DFT results

PBEsol on HSE06 geometries run on wurtzite AlN in P6₃mc, #186, technetium substituting for aluminum (Tc_Al), charge +1, spin 1/2, about Cs symmetry, nucleus: Al with 4 N at 1.87 to 1.92 Å, 2.97 Å from the atom with the most spin, mean of 2 alike finished: quadrupole coupling constant C_Q(²⁷Al) = 5.00 MHz, net unpaired spin inside the atomic Voronoi polyhedron = 0.003 electrons